First-principles data

Crystal  Space group  Method  Remark  Result  experimental value
ordered Ge0.875Si0.125  Cm, #8  r²SCAN  -  shortest distance from Ge to its first shell of neighbours 2.403 Å; longest distance from Ge to its first shell of neighbours 2.465 Å  -
GaAu3Sr2  Pmm2, #25  PET-OMat-S (machine-learned potential)  -  shear modulus (Hill average) 20.00 GPa; Young's modulus (Hill average) 52.64 GPa; Poisson's ratio (Hill average) 0.316; longitudinal speed of sound in a polycrystal 2.885 km/s; transverse speed of sound in a polycrystal 1.496 km/s; elastic Debye temperature 168.5 K  -
Ta4ZrHf3N4  I4mm, #107  GGA-PBEsol  -  energy of formation -1.22 eV per atom  -
Pt5Fe  Cmmm, #65  HISS  without LO-TO splitting  top optical phonon 213 cm⁻¹  -
HfLu2O5  C2/c, #15  r²SCAN  -  energy of formation -3.80 eV per atom  -
SrBa3SbBr5  Imm2, #44  r²SCAN  -  density 4.164 g/cm³; mean distance to the nearest neighbour 3.226 Å; lattice constant a 4.933 Å; lattice constant b 18.55 Å; mean distance from Sr to its 6 nearest neighbours 3.211 Å; mean distance from Ba to its 6 nearest neighbours 3.355 Å  -
β-cristobalite SiO2  I-42d, #122  HSE  -  lattice constant a 5.026 Å; lattice constant c 7.329 Å; density 2.155 g/cm³; mean distance to the nearest neighbour 1.609 Å; shortest distance from O to its first shell of neighbours 1.609 Å; longest distance from O to its first shell of neighbours 1.609 Å  a = 5.07, c = 7.17 Å (β-cristobalite); SiO2 (phase not stated): density = 2.65 g/cm³ (crystalline)
Sr4Sb3AsH4  Cm, #8  HSE  -  volume 25.4 Å³ per atom  -